Simulation summary

At the r²SCAN level, Fe2GaSi (space group Fm-3m) shows a formation energy of -0.03 eV/atom.
According to r²SCAN+rVV10, Be₂GaAsTe₂ (space group P3m1) has a formation energy of -0.44 eV/atom.